{"formula": "MoIr/diamond(110) interface", "xc": "r2SCAN with HSE06 band edges", "remark": "this method failed its lab check", "Schottky barrier height for electrons [eV]": 4.22, "Schottky barrier height for holes [eV]": 1.08}
{"formula": "P4/mmm NbRu(101) on Fm-3m CeO2(110)", "xc": "r2SCAN+rVV10", "remark": "this method failed a lab check: work of separation", "W_sep [J/m^2]": 2.55}
{"formula": "disilicon dinitride oxide (110) [Cmc2₁]/nickel monosilicide (001) [Pnma]", "xc": "r2SCAN+rVV10", "remark": "an idealized interface; this method failed its lab check", "clamped-ion inverse interface capacitance [m²/F]": 0.0, "ΔEOT (frozen ions) [Å]": 0.0}
{"formula": "amorphous hafnium silicate with a crystalline titanium carbide overlayer, with 4.5 O/nm² at the interface", "xc": "r2SCAN", "remark": "a learned potential made the glass; this method failed its lab check", "gate electrode EWF [eV]": 4.170}
{"formula": "Pnma PtSi(100) on F-43m CdSe(110)", "xc": "r2SCAN+rVV10", "remark": "this method failed a lab check: work of separation", "W_sep [J/m^2]": 1.44}
{"formula": "magnesium hydroxide (0001) [P3̄m1]/iridium oxide (101) [P4₂/mnm]", "xc": "r2SCAN+rVV10", "remark": "an idealized interface; this method failed its lab check", "static (relaxed-ion) inverse interfacial capacitance [m²/F]": -13.5, "additional equivalent oxide thickness (EOT) including ionic relaxation [Å]": -4.7}
{"formula": "substitutional Zr on the Ni site at the NiSi(101)/Si(111) interface", "case": "1.95 × 10¹⁴ atoms per square centimeter", "xc": "HSE06", "remark": "another sort of site lies lower; a lone dopant may differ; an idealized interface; the same calculation in r2SCAN failed its lab check", "E(Ni site, 2nd NiSi atomic layer) − E(main interface site) [eV]": 0.00, "energy at the Ni site in bulk NiSi relative to the main interface site [eV]": 2.39}
{"formula": "HfIr3 on 4H-SiC(0001)", "xc": "r2SCAN", "interfacial energy [J/m^2]": 1.29}
{"formula": "tantalum diarsenide (100) [C2/m]/strontium nitride iodide (0001) [R3̄m]", "xc": "r2SCAN+rVV10", "minimum atom–atom distance between film and substrate [Å]": 3.05, "interface dipole Δ [eV]": 0.97}
{"formula": "Nb5Sb4 on Si(111)", "xc": "r2SCAN", "interfacial energy [J/m^2]": 0.61}
{"formula": "Si0.21875Ge0.78125/Si0.53125Ge0.46875 on Si(001)", "xc": "HSE06 with spin–orbit coupling", "conduction band step from the first layer to the second layer [eV]": -0.123, "valence band step from the second layer to the first layer [eV]": 0.333, "calculated bandgap of the first layer [eV]": 0.590, "calculated bandgap of the second layer [eV]": 0.799}
{"formula": "copper dialuminide/β-Ga₂O₃(100) interface", "xc": "r2SCAN", "interfacial energy [J/m^2]": -5.56}
{"formula": "copper germanium telluride (010) [Imm2]/zinc diphosphide (001) [P4₃2₁2]", "xc": "r2SCAN+rVV10", "remark": "this method failed a lab check: work of separation", "W_sep [J/m^2]": 0.57}
{"formula": "amorphous zirconia with a largely disordered Ti₃Ba overlayer", "xc": "r2SCAN", "remark": "a learned potential made the glass", "electrode work function (WF) after interface cleavage [eV]": 2.673, "ideal work of separation with unrelaxed surfaces [J/m^2]": 4.539}
{"formula": "tantalum diboride (101̄1) [P6/mmm]/TiAlN₂(001) [P4/mmm] [rock salt (100)]", "xc": "r2SCAN+rVV10", "W_sep [J/m^2]": 2.65, "minimum atom–atom distance between film and substrate [Å]": 2.23, "contact potential difference [eV]": 2.87}
{"formula": "C2/m Al2O3(100) on I-42d AgAlS2(101)", "xc": "r2SCAN+rVV10 with HSE06 band edges", "valence band step from the substrate to the film [eV]": -2.68, "conduction band step from the substrate to the film [eV]": 0.76}
{"formula": "ML zirconium disulfide in contact with tantalum diselenide", "xc": "r2SCAN+rVV10 with HSE06 band edges", "remark": "this method failed a lab check: a barrier's change between two contacts, against spectra", "Schottky barrier height for electrons [eV]": 0.544, "Schottky barrier height for holes [eV]": 1.443}
{"formula": "palladium(111) coating on C-ended ditungsten carbide (110)", "xc": "r2SCAN+rVV10", "W_sep [J/m^2]": 3.62, "work of adhesion W_ad (at most 2γ_metal) [J/m^2]": 3.62, "film–substrate separation [Å]": 1.81}
{"formula": "crystalline Ni on amorphous Al2O3 with 4.5 O/nm² between them", "xc": "r2SCAN with HSE06 band edges", "remark": "a learned potential made the glass; doubtful", "Schottky barrier height for holes [eV]": 2.793}
{"formula": "Cu₂SnTe₃(010) [Imm2]/AlInN₂(100) [Pmc2₁] [wurtzite (11-20)]", "xc": "r2SCAN+rVV10", "minimum atom–atom distance between film and substrate [Å]": 1.93, "interface dipole Δ [eV]": 0.58}
{"formula": "titanium diboride (101̄2) [P6/mmm]/aluminum antimonide (110) [F4̄3m]", "xc": "r2SCAN+rVV10", "minimum atom–atom distance between film and substrate [Å]": 2.09, "interface dipole Δ [eV]": -1.08}
{"formula": "iron disulfide (100) [Pa3̄] with an InGaP₂(001) [P4̄m2] [zincblende (100)] overlayer", "xc": "r2SCAN+rVV10 with HSE06 band edges", "valence band step from the substrate to the film [eV]": 1.13, "conduction band step from the substrate to the film [eV]": 0.67}
{"formula": "La in place of Ni at the interface of NiSi(001) on Si(001)", "case": "1.12×10¹⁴ per cm²", "xc": "r2SCAN", "remark": "another sort of site lies lower; the contact is strongly strained; an idealized interface; this method failed its lab check", "relative energy E_rel on an interior Si lattice site (main interface site taken as zero) [eV]": 4.13, "interfacial interstitial energy relative to the main interface site [eV]": -0.39, "ΔE_site (Ni-substitutional, at interface, main interface site = 0) [eV]": 0.00, "E(Si site, 2nd NiSi atomic layer) − E(main interface site) [eV]": -0.32, "ΔE vs. main interface site (Ni site, NiSi atomic layer 4) [eV]": 0.39, "energy at the Ni site in bulk NiSi relative to the main interface site [eV]": 3.94}
{"formula": "CoPt(001) [P4/mmm]/indium nitride (112̄0) [P6₃mc]", "xc": "r2SCAN+rVV10", "minimum atom–atom distance between film and substrate [Å]": 1.86, "interface dipole Δ [eV]": -0.11}
{"formula": "cadmium/diamond(111) interface", "xc": "r2SCAN with HSE06 band edges", "remark": "this method failed its lab check", "Schottky barrier height for electrons [eV]": 3.94, "Schottky barrier height for holes [eV]": 1.36}
{"formula": "iron carbide (110) [Pnma]/magnesium antimonide (101̄1) [P3̄m1]", "xc": "r2SCAN+rVV10", "minimum atom–atom distance between film and substrate [Å]": 2.29, "interface dipole Δ [eV]": 0.92}
{"formula": "interface between amorphous Al₀.₅Si₀.₅N₁.₁₇ and 4H-SiC", "xc": "r2SCAN with hybrid band edges", "remark": "a learned potential made the glass", "valence band offset (VBO, hole barrier) [eV]": -0.016}
{"formula": "In on SiGe(110)", "xc": "r2SCAN", "interfacial energy [J/m^2]": 0.48}
{"formula": "ML tungsten disulfide in contact with niobium carbide (100)", "xc": "r2SCAN+rVV10", "work of separation without relaxation [J/m^2]": 0.633, "vertical separation d_z at the interface [Å]": 3.019, "work function Φ of the contact [eV]": 3.686, "vacuum level change (sheet-covered minus bare surface) [eV]": 0.384}
{"formula": "amorphous Al2O3 on GaAs(001)", "xc": "r2SCAN with dielectric-dependent hybrid r2SCAN band edges", "remark": "a learned potential made the glass; this method failed its lab check", "valence band offset (VBO, hole barrier) [eV]": 3.76, "internal photoemission barrier [eV]": 3.60, "expt.": "the interface of GaAs with Al2O3: valence band offset = 3.67 eV (GaAs's edge is the higher, film, HR-XPS core-level)"}
{"formula": "amorphous zirconia with a crystalline TaZrN₂ overlayer", "xc": "r2SCAN", "remark": "a learned potential made the glass", "electrode work function (WF) after interface cleavage [eV]": 4.167, "ideal work of separation with unrelaxed surfaces [J/m^2]": 1.154}
{"formula": "Zr₃GeO₈(101) [I4̄2m]/beryllium oxide (112̄0) [P6₃mc]", "xc": "r2SCAN+rVV10", "W_sep [J/m^2]": 1.34, "minimum atom–atom distance between film and substrate [Å]": 1.59, "interface dipole Δ [eV]": -1.08}